Q: What does r²SCAN give for Ca5AgAu2 (I4/mcm)?
A: The width of hyperbolic range is 0.00 eV and the mean interband ε2 from 800 to 2500 nm is 37.

Q: What does r²SCAN give for Th2CP (R-3m)?
A: The width of hyperbolic range is 0.00 eV and the mean interband ε2 from 800 to 2500 nm is 9.9.

Q: What does r²SCAN give for YPt3Al2 (P63/mmc)?
A: The width of hyperbolic range is 0.00 eV and the mean interband ε2 from 800 to 2500 nm is 34.

Task: estimate the r²SCAN result for Y2HfZn6 (P6/mmm).
Answer: width of hyperbolic range 0.00 eV and mean interband ε2 from 800 to 2500 nm 29

Task: estimate the r²SCAN result for BaCaCu2 (Amm2).
Answer: width of hyperbolic range 0.00 eV and mean interband ε2 from 800 to 2500 nm 30

Task: estimate the r²SCAN result for In3Ga2Sn3 (Immm).
Answer: width of hyperbolic range 0.00 eV and mean interband ε2 from 800 to 2500 nm 74

Q: What does r²SCAN give for Au3Sn2Sb (C2/c)?
A: The width of hyperbolic range is 0.00 eV and the mean interband ε2 from 800 to 2500 nm is 41.

Q: What does r²SCAN give for LaNi2Zn (R-3m)?
A: The width of hyperbolic range is 0.00 eV and the mean interband ε2 from 800 to 2500 nm is 35.

Task: estimate the r²SCAN result for ScAgGe (P-6m2).
Answer: width of hyperbolic range 0.00 eV and mean interband ε2 from 800 to 2500 nm 24

Task: estimate the r²SCAN result for Ta3Al5 (Cmmm).
Answer: width of hyperbolic range 0.00 eV and mean interband ε2 from 800 to 2500 nm 46

Q: What does r²SCAN give for LuCd3 (Cmcm)?
A: The width of hyperbolic range is 0.00 eV and the mean interband ε2 from 800 to 2500 nm is 38.

Q: What does r²SCAN give for LaPd10Pt2 (Fmmm)?
A: The width of hyperbolic range is 0.00 eV and the mean interband ε2 from 800 to 2500 nm is 54.

Task: estimate the r²SCAN result for NiAu2Ga2 (P21/m).
Answer: width of hyperbolic range 0.00 eV and mean interband ε2 from 800 to 2500 nm 47

Task: estimate the r²SCAN result for CoZn4 (I4/m).
Answer: width of hyperbolic range 0.00 eV and mean interband ε2 from 800 to 2500 nm 31

Q: What does r²SCAN give for Ba3Cu3Ga8 (Immm)?
A: The width of hyperbolic range is 0.00 eV and the mean interband ε2 from 800 to 2500 nm is 34.

Task: estimate the r²SCAN result for Ba2PtZn6 (P-3m1).
Answer: width of hyperbolic range 0.00 eV and mean interband ε2 from 800 to 2500 nm 36